Compound	Method	Remark	Result
the reaction AlHCl2* → AlCl2* + H* on W(110)	harmonic transition-state theory on rev-vdW-DF2	this method missed its lab check on barriers	log10(kf/s⁻¹) at 200 °C 11.6; log10(kf/s⁻¹) at 300 °C 11.9; log10(kf/s⁻¹) at 400 °C 12.1; reactive sticking coefficient at 300 °C (log10) 0.0
Al(CH3)2* → Al(CH3)* + CH3* on Mo(110)	harmonic transition-state theory on r2SCAN+rVV10//rev-vdW-DF2	the same calculation in rev-vdW-DF2 missed its lab check on barriers; no saddle, as the path falls straight to the products	log10(kf/s⁻¹) at 200 °C 13.0; log10(kf/s⁻¹) at 300 °C 13.1; log10(kf/s⁻¹) at 400 °C 13.1; log10 of the site-normalized backward rate constant in s⁻¹ at unit coverages, 300 °C 6.5